Compound, Symmetry, System, Functional, Remark, Surface energy [J/m²]
GaAlPSb, R3m, "(11-20) surface, 8.2 Å film", PBE, doubtful: it includes the strain energy of another functional's geometry, 0.5
ZrTiO4, P21212, "(010) surface, 12.8 Å film", optB88-vdW, -, 1.4
ScInN2, P4/mmm, "(110) surface, 4.6 Å film", PBEsol, -, 1.0
CuPt-ordered InP0.5As0.5, -, "(11-20) surface, 6.3 Å film", PBEsol, -, 0.6
HfTiN, Pmn21, "(100) surface, 9.4 Å film", PBE, doubtful: it includes the strain energy of another functional's geometry, 2.4
PbCdSnTe3, P3m1, "(11-20) surface, 8.8 Å film", PBEsol, -, 0.3
HfNiSi, F-43m, "(110) surface, 10.1 Å film", PET-OMat-S (machine-learned potential), -, 2.2
B2 RuAl, Pm-3m, "(110) surface, 4.2 Å film", LDA, doubtful: it includes the strain energy of another functional's geometry, 2.8
Hf2Zr2N3, R3m, "(11-20) surface, 8.1 Å film", PET-MAD-S 1.6 (machine-learned potential), -, 2.4
KCaCO3F, P-6m2, "(11-20) surface, 5.2 Å film", r2SCAN, doubtful: it includes the strain energy of another functional's geometry, 0.5
Mg2ZnSTe2, P3m1, "(11-20) surface, 8.7 Å film", PET-OMAD-S (machine-learned potential), -, 0.2
InAlPSb, R3m, "(11-20) surface, 4.3 Å film", r2SCAN, -, 0.5
AlTaO4, C2/m, "(110) surface, 7.2 Å film", PBE, -, 0.7
YTeF, P4/nmm, "(100) surface, 8.1 Å film", LDA, doubtful: it includes the strain energy of another functional's geometry, 0.8
CuPt-ordered GaP0.5As0.5, R3m, "(11-20) surface, 5.9 Å film", revPBE, -, 0.6
CrP, P63/mmc, "(11-20) surface, 4.5 Å film", LDA, doubtful, 2.4